| crystal | space group | case | method | remark | result |
|---|---|---|---|---|---|
| MoO$_{2}$Cl* → MoOCl* + O* on Mo(111) | - | - | rev-vdW-DF2 | this method puts whole depositions too far uphill | reaction energy (each species adsorbed separately) 0.34 eV |
| the reaction cyclo[C(CHCH)CCCHCH]* → cyclo[C(CH)CCCHCH]* + CH* on Si-terminated NiSi2(111) | - | - | rev-vdW-DF2 | not checked against measurements | reaction energy (each species adsorbed separately) 1.34 eV |
| diamond cubic Si | No. 227 | complex of substitutional Au and a F interstitial, charge -1, spin 1/2, about Cs symmetry, nucleus: Si with 3 Si at 2.32 to 2.36 Å and 1 Au at 2.43 Å, with the most spin | PBEsol on HSE06 geometries | a mean over unlike nuclei or directions; sensitive to the k-mesh; the isotropic part lacks core polarization | isotropic ²⁹Si hyperfine coupling a -111 MHz; axial ²⁹Si hyperfine coupling b (A∥ = a + 2b) -20.9 MHz |
| gaseous Ir(OMe) | - | name: methoxoiridium | CCSD(T)//ωB97X-D3(BJ) | not checked against measurements | adiabatic ionization energy 8.34 eV; vertical electron affinity 1.36 eV |
| Ag in place of one Si atom 1.4 Å below the Si-terminated MnP-type RhSi(011) surface | - | axes b < a < c, Ag relaxes off the site | rev-vdW-DF2 | - | height of Ag above the clean surface's top atoms 0.87 Å; displacement of Ag from the lattice site 2.26 Å; distance from Ag to the nearest Si 2.51 Å; distance from Ag to the nearest Rh 2.68 Å; Bader charge of Ag -0.05 e; largest displacement of a host atom 0.22 Å |
| free-standing cubic (P-43m) ZrO$_{2}$(111) slab with 5 cation layers | - | surface oxygen replaced by fluorine (2 F per O), 2 O exchanged per side per 45 Å² | r²SCAN+rVV10 | not checked against measurements; the film left that phase as it relaxed, and what it became depends on the search | mean cation Bader charge in cation layer 1 (counted from the surface, mean of both faces) 2.70 e; mean cation Bader charge in cation layer 2 (counted from the surface, mean of both faces) 2.68 e; mean cation Bader charge in cation layer 3 (counted from the surface, mean of both faces) 2.68 e |
| amorphous gallium zinc oxide (2:1 Ga:Zn) with one O replaced by N | - | Ga–O bond distances of 1.86, 1.92 and 2.02 Å at this oxygen site before the defect is introduced | HISS | a learned potential made the glass; not checked against measurements, and a related check on crystals missed; one site in one model; includes a lasting rearrangement of the glass | transition level below conduction band (+1/-1) 1.92 eV; transition level above valence band (+1/-1) 1.78 eV |
| the gas-phase dissociative electron attachment e⁻ + MoCl(OMe) → Mo(OMe) + Cl⁻ | - | - | CCSD(T)//ωB97X-D3(BJ) | not checked against measurements | thermochemical threshold energy at 0 K 0.80 eV |
| Cl/GaAs(110) with 5.9 Cl atoms nm⁻² adsorbed on the originally clean surface | - | removal of one surface atom as AsCl3(g), A = 1.35 nm² per surface cell | rev-vdW-DF2//r²SCAN+rVV10 | not checked against measurements; a rebuilt layer, which a real surface needn't reach; an upper bound | removal energy (at the easiest site found, with any ligands taken from the surface) 4.47 eV |
| CH$_{3}$C* → CH$_{3}$* + C* on W(110) | - | - | harmonic transition-state theory on r²SCAN+rVV10//rev-vdW-DF2 | the same calculation in rev-vdW-DF2 missed its lab check on barriers | log10 of the forward rate constant in s⁻¹ (200 °C) -5.5; log10 of the forward rate constant in s⁻¹ (300 °C) -2.3; log10 of the forward rate constant in s⁻¹ (400 °C) 0.0; log10 of the backward rate constant in s⁻¹ (300 °C, per site at unit coverages) -3.3 |
| monoclinic Ga$_{2}$O$_{3}$ | - | O vacancy defect, 3-coordinate O site, mean O–Ga bond length 1.91 Å, spin-only moments 0 μB (charge +2) and 1 μB (charge +1), charge +2 in a higher-lying local minimum | HISS | one charge is never the lowest (negative U); such values missed their lab check | vertical photoionization energy (electron release from charge +1) 3.50 eV |
| a-Al$_{2}$O$_{3}$/a-InGa$_{3}$Zn$_{2}$O$_{8}$ stack | - | O atom (bonded to 2 Al at 1.70 to 1.81 Å with an angle of 156°; 4.7 Å from the defect's centre; 3.7 Å into the amorphous Al2O3 from the interface) at an O vacancy (charge 0; 5.2 Å into the amorphous Al2O3 from the interface) in a stack | r²SCAN ΔSCF on HSE06 geometries | atoms' shifts narrowly missed their lab check; one small model of the interface | core-level O 1s binding-energy shift (relative to the same atom without the defect) -0.01 eV |
| gaseous RuH2(CO)4⁻ | - | doublet, anion of: tetracarbonyldihydridoruthenium | ωB97X-D3(BJ) | - | shortest Ru-H distance (center to ligand) 1.635 Å; longest Ru-H distance (center to ligand) 1.651 Å; shortest Ru-C distance (center to ligand) 1.899 Å; longest Ru-C distance (center to ligand) 2.159 Å; smallest C-Ru-C angle 89 degrees; largest C-Ru-C angle 165 degrees |
| aqueous cleavage of the Ga-O bond of Ga(OH)2(H2O)-OGa(OH)2(H2O) (a cluster model of Ga2O3) by oxalic acid | - | pathway with the entering group first bound to the metal, at 1 M etchant with 3 more explicit waters | ωB97M-V/SMD//B3LYP-D4 | this method missed its lab check; includes the metal's uptake of water; the metal may hold too few waters; forms with a further bridge, which can be much lower, were left out | electronic energy of the reactant complex relative to the separated reactants -99.3 kJ/mol; electronic energy of the first transition state relative to the separated reactants (Ga-O forms) -86.5 kJ/mol; electronic energy of the first intermediate relative to the separated reactants (with the bond whole and a new group other than water on the metal) -122.6 kJ/mol; electronic energy of the second intermediate relative to the separated reactants (with the bond whole and a new group other than water on the metal) -175.9 kJ/mol; electronic energy of the third transition state relative to the separated reactants (Ga-O breaks and H transfer) -110.9 kJ/mol; electronic energy of the product complex relative to the separated reactants -139.8 kJ/mol |
| gas-phase reaction CH3C(O)OH + Si(NH2)4 → NH3 + Si(NH2)3(OC(O)(CH3)) | - | second reactant: a molecular model of an amino group; surface modeled: silicon nitride | ωB97X-D3(BJ) | - | H-N distance (new bond in the first product) 1.01 Å; H-N Mayer bond order (new bond in the first product) 1.00; Si-O distance (new bond in the second product) 1.70 Å; Si-O Mayer bond order (new bond in the second product) 1.00; Hirshfeld charge on the Si in the second product 0.50 e |
| N on O's site in amorphous In-Ga-Zn oxide (In:Ga:Zn = 5:1:6) | - | charge -1, as a nitride ion, with N bonded to In at 2.06 Å, In at 2.11 Å, In at 2.17 Å, In at 2.22 Å | r²SCAN | a learned potential made the glass | highest harmonic wavenumber of the defect's atoms, with the host held 621 cm-1; Bader charge of that N -1.47 e |
| CH$_{3}$CH$_{2}$CH$_{2}$CH$_{2}$_ads → CH$_{3}$CH$_{2}$CH$_{2}$CH_ads + H_ads on aluminum-terminated theta-phase CuAl$_{2}$(001) | - | - | harmonic transition-state theory on RPBE//rev-vdW-DF2 | - | log10 of the forward rate constant in s⁻¹ (200 °C) -1.9; log10 of the forward rate constant in s⁻¹ (300 °C) 0.8; log10 of the forward rate constant in s⁻¹ (400 °C) 2.6; log10 of the backward rate constant in s⁻¹ (300 °C, per site at unit coverages) 0.8 |
| single Ru atom on freestanding 1H-WSe$_{2}$ monolayer with one Se vacancy in the top Se layer | - | - | RPBE on r²SCAN+rVV10 geometries | the same calculation in r2SCAN+rVV10 missed its lab check | binding energy (at its deepest site, against the free atom, positive if bound) 4.06 eV; energy relative to the free atom (at the transition state for passing through) -0.65 eV; energy relative to an adatom on the pristine sheet (at its deepest site) -2.45 eV; energy relative to an adatom on the pristine sheet (at the transition state for passing through) 0.95 eV |
| SiMe4 adsorbed on α-cristobalite SiO2(101) with 4.9 Si-CH3 per nm² | - | molecular adsorption, coverage 0.61 nm⁻² | rev-vdW-DF2//r²SCAN+rVV10 | not checked against measurements | adsorption energy (negative if bound) -0.28 eV |
| AlClF$_{2}$ adsorbed on the Al-terminated RuAl(100) surface | - | - | optB88-vdW//rev-vdW-DF2 | the same calculation in rev-vdW-DF2 missed its lab check on binding energies | harmonic free energy of adsorption at 10 Pa (200 °C) -1.48 eV; harmonic free energy of adsorption at 10 Pa (300 °C) -1.21 eV; harmonic free energy of adsorption at 10 Pa (400 °C) -0.94 eV |
| a-InGaZnO (In:Ga:Zn = 10:1:1) | - | O atom (neighbours In at 2.13 Å (which has 5 O), In at 2.15 Å (6 O), In at 2.19 Å (5 O), Zn at 2.24 Å (4 O)), undefected host, quenched structure no. 2 | r²SCAN ΔSCF | not checked against measurements; a learned potential made the glass | core-level O 1s binding-energy shift (relative to its element's mean in the defect-free film) 0.19 eV |
| AlCl⁻ formation through loss of neutral AsH$_{3}$ in DEA to gaseous AlCl(AsH$_{3}$) | - | - | ωB97M-V//ωB97X-D3(BJ) | not checked against measurements | thermochemical threshold energy at 0 K 0.06 eV |
| pristine (100) surface of TiN | - | inhibitor layer of hexamethyldisilazane (bound by SiMe3(NHSiMe3) → Si2C6H18N* + ½ H2), slab cell with a surface area of 1.78 nm² | rev-vdW-DF2//r²SCAN+rVV10 | r2SCAN+rVV10 missed its lab check on layers' densities and losses; its electronic state is in doubt | saturation coverage (until sites run out or further molecules gain over 0.5 eV less than the first) 1.7 molecules per nm² |
| 3C-SiC | No. 216 | Zr-for-C substitution, 1×10²⁰ cm⁻³ defects in the +2 charge state, Zr displaced on relaxation into an interstitial–vacancy-like pair, without phonon–carrier scattering | r²SCAN + T-matrix and Boltzmann transport | this method missed its lab check on dopants that give free carriers; may not be converged in the phonon mesh | lattice thermal conductivity at 300 K (with only the defect's mass change) 215 W/(m K) |
| bare, unpassivated (10-10) GaN | - | surface Ga atom (bonded to 3 N, and to Cl of the adsorbate; level with the adsorbate-free surface's top heavy atom) beside reacted MoO2Cl2 (split into ClMoO2 (on Ga and N) and Cl (on Ga)), adsorbed at an areal density of 1.01/nm² | r²SCAN ΔSCF on r²SCAN+rVV10 geometries | its lab check passed, but had no case like this; its calibration, in a metal, may not carry over; other products may be lower | core-level Ga 2p3/2 binding energy (from the vacuum level of the adsorbate-free surface, calibrated to one measured line) 1122.50 eV |
| freestanding (001)-oriented HfO$_{2}$ thin film 6 cation layers thick, cut from the ferroelectric orthorhombic Pca2_1 phase | - | polar c axis, 1×2 supercell, 3 F⁻ adsorbed on the positive surface and as many O replaced by F on the negative surface per 52 Å² cell | r²SCAN+rVV10 | not checked against measurements; it may have no barrier to the lower form; only metastable | mean bond length of O bound to 3 cations (at the polarization's negative face) 2.11 Å; mean Bader charge of O bound to 3 cations (at the polarization's negative face) -1.31 e; mean bond length of O bound to 4 cations (at the polarization's negative face) 2.17 Å; mean Bader charge of O bound to 4 cations (at the polarization's negative face) -1.34 e |
| Ta(NtBu)(NEt2)3 adsorbed on hydroxylated anatase TiO2(001), with 4.7 terminal OH per nm² | - | coverage 0.39 per nm², intact | r²SCAN+rVV10 | the real surface's reconstruction is left out; at best metastable, as a reacted form is lower in r2SCAN+rVV10 | shortest hydrogen bond (O-H···N, from the surface's H to the acceptor) 1.74 Å; largest change in Ta-N bond length on adsorption 0.041 Å; largest change in C-N bond length on adsorption 0.028 Å |
| isolated neutral Sr–Os diatomic system | - | unrestricted formalism, lowest electronic state obtained | scalar-relativistic r²SCAN | - | expectation value of S² (0.8 Å apart) 0.00; expectation value of S² (0.9 Å apart) 0.00; expectation value of S² (1 Å apart) 0.00; expectation value of S² (1.1 Å apart) 0.00; expectation value of S² (1.2 Å apart) 0.00; expectation value of S² (1.3 Å apart) 0.00 |
| AlHCl_ads on cobalt (0001) | - | - | rev-vdW-DF2 | - | net Bader charge on the adsorbate 0.48 e; work function change on adsorption (one adsorbate per 0.85 nm²) 0.07 eV; highest harmonic wavenumber of the adsorbate 1874 cm-1 |
| isolated neutral N–Br diatomic system | - | energy: CM frame, scattering: classical, potential: repulsive part, state: lowest found | scalar-relativistic CCSD(T) | not checked against measurements; less sure, as one determinant describes the pair poorly | momentum-transfer cross section (at 1000 eV) 0.669 Å²; momentum-transfer cross section (at 3000 eV) 0.292 Å² |
| t-phase Hf$_{0.5}$Zr$_{0.5}$O$_{2}$ (P42/nmc) with 6.25% Yb (cation-site basis) and 1.56% compensating O vacancies (O-site basis) | - | fully relaxed, single Hf$_{15}$Zr$_{15}$Yb$_{2}$O$_{63}$ SQS | r²SCAN+rVV10 | - | mean Bader charge of Yb 2.24 e; mean Bader charge of Hf 2.73 e; mean Bader charge of Zr 2.70 e; mean Bader charge of O -1.36 e |
| van der Waals stack of two oppositely oriented HfSe$_{2}$ monolayers in the AbC AcB arrangement | - | under a normal load of 8 GPa, stacking sequence read from the bottom, uppercase = anion | optB86b-vdW | not checked against measurements; sensitive to the choice of valence shells | interlayer spacing between the facing atomic planes 2.570 Å |